Crystal	Space group	Case	Theory	Remark	Result
N8Nb7Ta	Pmm2	uniaxially strained by +4.5% along [010], zero transverse strain	r2SCAN	-	mean nearest-neighbor separation 2.245 Å; d_min(Ta–first shell) 2.231 Å; maximum first-shell bond length around tantalum 2.241 Å
Cd4HgMg3Se8	Pm	ε_biax = +2% in the (010) plane, all other strains zero	LDA	-	mean nearest-neighbor separation 2.601 Å; d_min(Se–first shell) 2.580 Å; maximum first-shell bond length around selenium 2.658 Å
Al2BiP	R-3m	ε_biax = +2.4% in the (0001) plane, all other strains zero	PBEsol	-	mean nearest-neighbor separation 2.685 Å; d_min(Bi–first shell) 3.045 Å; maximum first-shell bond length around bismuth 3.045 Å
rhodochrosite (MnCO3)	R-3c	+3% shear strain between [0001] and [11-20]	PBE	not the ground state	mean nearest-neighbor separation 1.472 Å; d_min(Mn–first shell) 2.180 Å; maximum first-shell bond length around manganese 2.241 Å
AgN2Nb	R-3m	same cell size and shape as NaNbN2	r2SCAN	-	mean nearest-neighbor separation 2.195 Å; mean bond length between the Ag site and its 6 nearest neighbours 2.522 Å
BaCaCu2Si2	Pmm2	same cell size and shape as BaCaAu2Si2	PBEsol	-	mean nearest-neighbor separation 2.699 Å; mean bond length between the Cu site and its 3 nearest neighbours 2.474 Å
AgNO3	R3c	+2% uniaxial strain along [0001], other dimensions held	PBEsol	-	mean nearest-neighbor separation 1.495 Å; d_min(N–first shell) 1.263 Å; maximum first-shell bond length around nitrogen 1.263 Å
FeWN2	P-6m2	+2.25% shear strain between [11-20] and [0001]	PBEsol	-	mean nearest-neighbor separation 2.088 Å; d_min(N–first shell) 2.082 Å; maximum first-shell bond length around nitrogen 2.156 Å
LaPt	Cmcm	same cell size and shape as ZrPt	PBEsol	-	mean nearest-neighbor separation 2.760 Å; mean bond length between the La site and its 7 nearest neighbours 2.824 Å
Mn2SSe	C222	sheared by +1.12% between the [001] and [100] axes	PBE	-	mean nearest-neighbor separation 2.412 Å; d_min(Mn–first shell) 2.380 Å; maximum first-shell bond length around manganese 2.509 Å
dimolybdenum nitride (Mo2N)	R-3m	ε_biax = -2.25% in the (0001) plane, all other strains zero	PBE	-	mean nearest-neighbor separation 2.125 Å; d_min(N–first shell) 2.125 Å; maximum first-shell bond length around nitrogen 2.125 Å
BiIn4Sb3	Pmm2	sheared by +1.5% between the [010] and [001] axes	PBEsol	-	mean nearest-neighbor separation 2.833 Å; d_min(Sb–first shell) 2.818 Å; maximum first-shell bond length around antimony 2.840 Å
AlGaIn3Sb5	Cm	uniaxially strained by +1.5% along [100], zero transverse strain	PBE	-	mean nearest-neighbor separation 2.763 Å; d_min(Ga–first shell) 2.723 Å; maximum first-shell bond length around gallium 2.743 Å
niobium dioxide (NbO2)	I41/amd	ε_biax = +3% in the (001) plane, all other strains zero	PBEsol	-	mean nearest-neighbor separation 2.062 Å; d_min(Nb–first shell) 2.062 Å; maximum first-shell bond length around niobium 2.118 Å
delafossite CoO2Pd	-	uniaxially strained by -1.5% along [11-20], zero transverse strain	PBEsol	-	mean nearest-neighbor separation 1.900 Å; d_min(O–first shell) 1.874 Å; maximum first-shell bond length around oxygen 1.976 Å
O7ScSi2Y	C2	ε_biax = +3.6% in the (001) plane, all other strains zero	r2SCAN	-	mean nearest-neighbor separation 1.752 Å; d_min(Sc–first shell) 2.178 Å; maximum first-shell bond length around scandium 2.195 Å
Ba2CaTi3O9	P4/mmm	+1.5% biaxial strain in the (001) plane, other dimensions held	PBE	-	mean nearest-neighbor separation 2.157 Å; d_min(Ba–first shell) 2.858 Å; maximum first-shell bond length around barium 2.897 Å
I4NbS2Se2Ta	-	free-standing 2D crystal, +3% in-plane uniaxial strain perpendicular to the shortest lattice vector, other dimensions fixed	PBEsol	-	mean nearest-neighbor separation 2.544 Å; geometric thickness (center to center of the outermost atoms) 4.353 Å; d_min(Nb–first shell) 2.477 Å; maximum first-shell bond length around niobium 2.986 Å
CoIrRuTa	Pmmm	uniaxially strained by +1.6% along [100], zero transverse strain	r2SCAN	-	mean nearest-neighbor separation 2.698 Å; d_min(Ru–first shell) 2.698 Å; maximum first-shell bond length around ruthenium 2.716 Å
Cu3Mn2Ni3	P4mm	same cell size and shape as Mn2Pt3Ni3	PBEsol	-	mean nearest-neighbor separation 2.565 Å; mean bond length between the Cu site and its 12 nearest neighbours 2.649 Å
Pt2Ru3	I4/mmm	same cell size and shape as Pt2Ni3	PBE	-	mean nearest-neighbor separation 2.580 Å; mean bond length between the Ru site and its 12 nearest neighbours 2.617 Å
Ru2TaTi	P4/mmm	ε_biax = +2% in the (110) plane, all other strains zero	PBEsol	-	mean nearest-neighbor separation 2.680 Å; d_min(Ti–first shell) 2.663 Å; maximum first-shell bond length around titanium 2.698 Å
C2MoSiW2	Amm2	sheared by +4.5% between the [001] and [010] axes	PBE	-	mean nearest-neighbor separation 2.256 Å; d_min(W–first shell) 2.188 Å; maximum first-shell bond length around tungsten 2.219 Å
Si2V2Zr	I4/mmm	same cell size and shape as Co2ZrSi2	PBEsol	-	mean nearest-neighbor separation 2.322 Å; mean bond length between the V site and its 4 nearest neighbours 2.288 Å